Calculated properties

monoclinic Ga3Al2P3As2 in Cm, substitutional nickel on the aluminum site (next to 1 As and 3 P), 1/6 substitution by DFT (LDA) (remark: doubtful: it includes the strain energy of another functional's geometry) => substitution energy 2.35 eV
tetragonal ThCr2Si2 in I4/mmm, substitutional zirconium on the thorium site, 1/5 substitution by DFT-PBEsol => substitution energy 0.44 eV
tetragonal sodium iron arsenide (NaFeAs) in P4/nmm, substitutional hafnium on the sodium site, 1/8 substitution by TPSS (remark: doubtful: it includes the strain energy of another functional's geometry) => substitution energy -0.38 eV
trigonal GeSi5 in P-3m1, substitutional bismuth on the germanium site, 1/6 substitution by DFT-PBEsol (remark: doubtful: it includes the strain energy of another functional's geometry) => substitution energy 1.66 eV
trigonal lanthanum oxyselenide (La2O2Se) in P-3m1, substitutional antimony on the selenium site, 1/6 substitution by PET-OMat-S+D3(BJ) (machine-learned potential) => substitution energy 3.46 eV
rhombohedral CuZn in R-3m, substitutional magnesium on the zinc site, 1/16 substitution by DFT-PBEsol => substitution energy 0.21 eV
tetragonal Sr2TiNbO6 in P4/mmm, substitutional manganese on the titanium site, 1/4 substitution by DFT (r2SCAN) (remark: doubtful: the cell's symmetry or starting geometry may have kept it from a lower structure) => substitution energy 3.17 eV
orthorhombic TiTaAl4 in Imma, substitutional silicon on the aluminum site (site 2 of 4), 1/16 substitution by DFT-PBE => substitution energy 0.13 eV
rhombohedral ordered Hf0.5Zr0.5C in R-3m, substitutional molybdenum on the zirconium site, +1% biaxial strain in the (0001) plane (cubic {111}), 1 in 8 substituted by DFT (LDA) (remark: doubtful: it includes the strain energy of another functional's geometry) => substitution energy 2.16 eV
trigonal ZrTi2N3 in P-3m1, substitutional molybdenum on the titanium site, 1/8 substitution by DFT-PBEsol (remark: doubtful: it includes the strain energy of another functional's geometry) => substitution energy 3.00 eV
rhombohedral ordered AlP0.75As0.25 in R3m, substitutional antimony on the arsenic site, 1/4 substitution by PET-OMAD-S (machine-learned potential) => substitution energy 1.05 eV
hexagonal NbWS4 in P-6m2, substitutional tantalum on the niobium site, 1/4 substitution by rVV10 => substitution energy 0.02 eV
monoclinic ordered In0.5Ga1.5O3 in Cm, substitutional nitrogen on the oxygen site (site 6 of 6), 1/18 substitution by SevenNet-l3i5 (machine-learned potential) => substitution energy 4.57 eV
rhombohedral GeBiSbTe4 in R3m, substitutional selenium on the tellurium site (next to 3 Bi), 1/16 substitution by rev-vdW-DF2 => substitution energy -0.21 eV
monoclinic Ge2SiN4 in P21/m, substitutional oxygen on the nitrogen site (site 3 of 4), 1/16 substitution by DFT (r2SCAN) (remark: doubtful: it includes the strain energy of another functional's geometry) => substitution energy 0.14 eV
rhombohedral SnGeSeTe in R3m, substitutional sulfur on the tellurium site, 1/7 substitution by PET-MAD-S 1.6 (machine-learned potential) => substitution energy -0.21 eV
orthorhombic boron nitride (BN) in Fmm2, substitutional carbon on the nitrogen site, (010)-oriented, in-plane biaxial strain of +0.75%, 1 of 12 sites doped by SevenNet-0 (machine-learned potential) (remark: doubtful: it includes the strain energy of another functional's geometry) => substitution energy 3.85 eV
metallic silver (Ag), substitutional tin dopant, 1/27 substitution by DFT-PBE (remark: doubtful) => substitution energy -0.26 eV
aluminium nitride (AlN), substitutional indium on the aluminum site, 1/18 substitution by DFT-PBEsol => substitution energy 3.50 eV
cubic indium metal (In) in Fm-3m, substitutional mercury dopant, 1/27 substitution by DFT (LDA) => substitution energy -0.02 eV
orthorhombic ordered Ge0.125Si0.875 in Amm2, substitutional bismuth on the germanium site, 1/4 substitution by DFT (LDA) (remark: doubtful: it includes the strain energy of another functional's geometry) => substitution energy 1.37 eV
hexagonal ordered In0.5Ga0.5Se in P-6m2, substitutional lead on the indium site, 1/8 substitution by optB88-vdW (remark: doubtful: it includes the strain energy of another functional's geometry) => substitution energy 1.23 eV
Hf2W2C3 in R-3m, Cl substituting for C (next to 3 Hf and 3 W), 1 in 12 by DFT-PBE => substitution energy 3.22 eV
hexagonal ordered Ta0.5Nb0.5N in P-6m2, substitutional tungsten on the niobium site (site 1 of 2), 1/12 substitution by MACE-MPA-0 (machine-learned potential) => substitution energy 1.86 eV